First-principles data

crystal & space group & method & calculated band gap with spin-orbit coupling [eV] \\
\hline
Au2 Pd1 Zn6 & C2/m & r²SCAN & 0.00 \\
Ag1 Co4 Hf1 & F-43m & r²SCAN & 0.00 \\